According to HSE06 hybrid DFT, NaYNiWO6 (space group P21) has a computed minimum direct energy gap of 4.41 eV and a computed energy gap including spin-orbit interaction of 4.26 eV.
At the HSE06 hybrid DFT level, KNaNbOF₅ (space group Pna2₁, orthorhombic) shows a computed minimum direct energy gap of 6.53 eV and a computed energy gap including spin-orbit interaction of 6.51 eV.
At the HSE06 hybrid DFT level, Sm₃FeGaS₇ (space group P6₃, hexagonal) (remark: 4f levels left out) shows a computed minimum direct energy gap of 2.81 eV.
According to r2SCAN meta-GGA, OsGa2 (space group Fddd) has a computed minimum direct energy gap of 1.06 eV and a computed energy gap including spin-orbit interaction of 0.85 eV.
At the HSE06 hybrid DFT level, Cs₄PtAs₂ (space group R3̄m, rhombohedral) shows a computed minimum direct energy gap of 1.02 eV.
At the HSE06 hybrid DFT level, CsAlP₂SeS₆ (space group C2, monoclinic) shows a computed minimum direct energy gap of 3.61 eV and a computed energy gap including spin-orbit interaction of 3.52 eV.
At the HSE06 hybrid DFT level, Sr₂Mn₂O₄Te (space group Pnma, orthorhombic) shows a computed minimum direct energy gap of 2.53 eV and a computed energy gap including spin-orbit interaction of 2.51 eV.
At the HSE06 hybrid DFT level, BaCuScTe₂Se (space group Cmcm, orthorhombic) shows a computed minimum direct energy gap of 1.51 eV, a computed energy gap including spin-orbit interaction of 0.82 eV and a computed smallest direct gap including spin–orbit coupling (SOC) of 1.31 eV.
At the HSE06 hybrid DFT level, Ag₂SiTe₂Se (space group Cmc2₁, orthorhombic) shows a computed minimum direct energy gap of 1.46 eV, a computed energy gap including spin-orbit interaction of 1.04 eV and a computed smallest direct gap including spin–orbit coupling (SOC) of 1.27 eV.
At the HSE06 hybrid DFT level, KNa₄GaO₄ (space group Pbca, orthorhombic) shows a computed minimum direct energy gap of 4.14 eV and a computed energy gap including spin-orbit interaction of 4.14 eV.
According to HSE06 hybrid DFT, MgAl2B28 (space group Cm) has a computed minimum direct energy gap of 1.53 eV and a computed energy gap including spin-orbit interaction of 1.04 eV.
According to HSE06 hybrid DFT, ordered CaW₀.₅Mo₀.₅O₃ (space group C2/m, monoclinic) has a computed minimum direct energy gap of 0.93 eV.
According to HSE06 hybrid DFT, Ac₂NHTe (space group I4̄m2, tetragonal) has a computed minimum direct energy gap of 1.74 eV, a computed energy gap including spin-orbit interaction of 1.39 eV and a computed smallest direct gap including spin–orbit coupling (SOC) of 1.39 eV.
According to r2SCAN meta-GGA, K₄BaU₃O₁₂ (space group Im3̄m, cubic) has a computed minimum direct energy gap of 2.30 eV and a computed energy gap including spin-orbit interaction of 1.68 eV.
According to HSE06 hybrid DFT, Zn₂VO₃(PO₄) (space group Cm, monoclinic) has a computed minimum direct energy gap of 4.06 eV and a computed energy gap including spin-orbit interaction of 3.92 eV.
At the HSE06 hybrid DFT level, K₃Cd₂Cl₇ (space group I4/mmm, tetragonal) shows a computed minimum direct energy gap of 4.51 eV and a computed energy gap including spin-orbit interaction of 3.95 eV.
According to r²SCAN+rVV10, C7H7AgO3S (space group P21/c) has a computed minimum direct energy gap of 3.37 eV.
According to r2SCAN meta-GGA, Ca₃(BO₃)₂ (space group P1̄, triclinic) has a computed minimum direct energy gap of 4.71 eV.
According to HSE06 hybrid DFT, C₁₆H₁₄N₄ (space group P1̄, triclinic) has a computed minimum direct energy gap of 3.35 eV and a computed energy gap including spin-orbit interaction of 3.35 eV.
At the r²SCAN+U level, BaCu(CO3)2 (space group P-1) shows a computed minimum direct energy gap of 2.34 eV.
At the HSE06 hybrid DFT level, Cr₃Cl₅F (space group Cmmm, orthorhombic) shows a computed minimum direct energy gap of 3.36 eV.
According to HSE06 hybrid DFT, Na₈P₈O₂₄·6H₂O (space group P1̄, triclinic) has a computed minimum direct energy gap of 6.81 eV and a computed energy gap including spin-orbit interaction of 6.77 eV.
At the HSE06 hybrid DFT level, C10H12O3 (space group P-1) shows a computed minimum direct energy gap of 4.73 eV and a computed energy gap including spin-orbit interaction of 4.61 eV.
According to HSE06 hybrid DFT, LiH2F3 (space group Pnma) has a computed minimum direct energy gap of 10.64 eV and a computed energy gap including spin-orbit interaction of 10.63 eV.
According to r²SCAN+rVV10, ordered TlBr₀.₄Cl₀.₆ (space group C2/m, monoclinic) has a computed minimum direct energy gap of 2.46 eV and a computed energy gap including spin-orbit interaction of 2.22 eV.
According to HSE06 hybrid DFT, TbBi₂O₄I (space group P4/mmm, tetragonal) (remark: 4f levels left out) has a computed minimum direct energy gap of 2.65 eV.
According to HSE06 hybrid DFT, Li₃Tl₃PdO₈ (space group R3̄m, rhombohedral) has a computed minimum direct energy gap of 2.28 eV, a computed energy gap including spin-orbit interaction of 2.26 eV and a computed smallest direct gap including spin–orbit coupling (SOC) of 2.26 eV.
At the HSE06 hybrid DFT level, Ba2TaN3 (space group Cmcm) shows a computed minimum direct energy gap of 2.44 eV, a computed energy gap including spin-orbit interaction of 2.39 eV and a computed smallest direct gap including spin–orbit coupling (SOC) of 2.45 eV.
At the HSE06 hybrid DFT level, KAlS₄ (space group P1̄, triclinic) shows a computed minimum direct energy gap of 3.03 eV and a computed energy gap including spin-orbit interaction of 2.79 eV.
At the HSE06 hybrid DFT level, Cu2AlF6 (space group Pnnm) shows a computed minimum direct energy gap of 0.54 eV.
At the HSE06 hybrid DFT level, LaAs2 (space group Cc) shows a computed minimum direct energy gap of 1.34 eV and a computed energy gap including spin-orbit interaction of 1.04 eV.
According to HSE06 hybrid DFT, Li2MnSnBr6 (space group R3) has a computed minimum direct energy gap of 3.89 eV and a computed energy gap including spin-orbit interaction of 3.62 eV.